First-principles data

[HSE06-D3(BJ)//r2SCAN+rVV10 with a ωB97M-V cluster correction] amorphous SiO2 with 4.1 OH per nm², etch step (*O)3SiF + H2O(g) + H2O(g) → (*O)2SiF(OH) + *OH + H2O(g) (H2O breaking the Si-O back bond, with a second H2O as the proton's relay), at the Si that starts bonded to F at 1.58, O at 1.60, O at 1.61 and O at 1.63 Å, whose 1.61 Å bond breaks, 1.45 nm² cell (remark: not checked against measurements; one patch of a glass that a learned potential made; one site of one small amorphous model; other bonds change too; the reference surface relaxed to a lower form; the surface is metastable, as it has a lower form): E_rxn (non-interacting products minus non-interacting reactants) = -1.31 eV, reaction energy ΔEr (free reactants to adsorbed products, desorption excluded) = -1.79 eV, desorption energy E_des of the volatile product = 0.48 eV
[r2SCAN+rVV10//rev-vdW-DF2] bond scission of adsorbed WF3 that gives WF2* and F* on tungsten (110) (remark: this method puts whole depositions too far uphill): energy change of the surface reaction, each species adsorbed on its own = -0.02 eV